Compound; Symmetry; Case; Functional; Remark; Result
Mo; Im-3m; cleavage through a sheet of Ta on Mo sites in the (100) plane, 2.52 Ta per nm² or 1 per 4 primitive cells of the plane, neutral cell, cut between atomic planes 1.58 Å apart; r²SCAN; "not checked against measurements; may be of another magnetic state; r2SCAN probably overstates the clean faces' magnetism"; relaxed work of separation W_sep (both surfaces combined) 6.93 J/m^2
Ir; Fm-3m, cubic; decohesion at a (111) layer of platinum atoms substituting for iridium, 3.91 Pt per nm² or 1 per 4 primitive cells of the plane, neutral cell, cut between atomic planes 2.22 Å apart; r²SCAN; not checked against measurements; relaxed work of separation W_sep (both surfaces combined) 4.67 J/m^2
CoSi2; Fm-3m, cubic; (210) cleavage, fluorite-type structure, cut between atomic planes 0.59 Å apart, with Co outermost on one side and Si on the other; PBEsol on rescaled r2SCAN geometries; "not checked against measurements; may be of another magnetic state"; "Griffith work of fracture after relaxation in a 1×1 in-plane cell (both fracture surfaces together) 4.34 J/m^2; unrelaxed cleavage energy (total for both faces) 4.80 J/m^2; maximum traction under rigid separation (estimated at the r2SCAN peak-traction opening) 30.5 GPa"
Cu; Fm-3m, cubic; decohesion at a (111) layer of bismuth atoms substituting for copper, 18.09 Bi per nm² or 1 per primitive cell of the plane, neutral cell, cut between atomic planes 2.06 Å apart; r2SCAN+rVV10 on r2SCAN geometries; "not checked against measurements; the guests by themselves already part the crystal"; relaxed work of separation W_sep (both surfaces combined) 1.495 J/m^2
InP; F-43m, cubic; (111) cleavage, with a stepped cut in a cell of 8.35 × 8.35 Å at 60°; r²SCAN; "not checked against measurements; may depend on the slab's thickness"; relaxed work of separation W_sep for the lowest-energy structure found with r2SCAN (both surfaces combined) 1.788 J/m^2
TiSi2; Cmcm, orthorhombic; (001) cleavage, C49 structure, axes a < c < b, cut between atomic planes 1.78 Å apart, with Ti and Si outermost on both sides; RPBE on rescaled r2SCAN geometries; not checked against measurements; "Griffith work of fracture after relaxation in a 1×1 in-plane cell (both fracture surfaces together) 2.79 J/m^2; unrelaxed cleavage energy (total for both faces) 3.04 J/m^2; maximum traction under rigid separation (estimated at the r2SCAN peak-traction opening) 31.1 GPa"
ScN; Fm-3m; cleavage on the (110) plane, with a stepped cut in a cell of 4.50 × 6.36 Å; r²SCAN; not checked against measurements; relaxed work of separation W_sep for the lowest-energy structure found with r2SCAN (both surfaces combined) 4.22 J/m^2
ZnS; P63mc; cleavage on the (0001) plane, wurtzite structure, cut between atomic planes 2.34 Å apart, with Zn outermost on one side and S on the other; r2SCAN+rVV10 on r2SCAN geometries; "not checked against measurements; may depend on the slab's thickness"; "Griffith work of fracture after relaxation in a 1×1 in-plane cell (both fracture surfaces together) 3.43 J/m^2; unrelaxed cleavage energy (total for both faces) 3.55 J/m^2"